[PBEsol ΔSCF on r2SCAN+rVV10 geometries] bare, unpassivated (001) surface of the monoclinic polymorph of HfO₂, N atom (bonded to N, and to O and Hf of the surface) of intact adsorbed N2O, at a coverage of 0.95/nm² (remark: not checked against measurements; the surface is metastable, as it has a lower form; less sure, as electrons probably drifted into a level that the hole pulls down): core-level N 1s binding-energy shift (relative to N bonded to N in gaseous N2O) = -1.50 eV
[HSE06 + one-dimensional multiphonon theory] α-quartz SiO2 (P3221), P on Si's site next to interstitial H, net spin 1 μB at charge -1 and 0 μB at charge -2, in a metastable form at charge -1 (remark: one charge is never the lowest (negative U); the pair isn't bound at some charges; the repulsion is overstated; such values missed their lab check badly, and real capture can be far faster): direct multiphonon capture cross-section at 300 K (electron capture at charge -1) = 2.7e-23 cm², direct multiphonon capture cross-section at 450 K (electron capture at charge -1) = 2.8e-22 cm², direct multiphonon capture coefficient at 300 K (electron capture at charge -1) = 4.5e-16 cm³/s, activation energy of the capture cross-section near 300 K (electron capture at charge -1) = 0.15 eV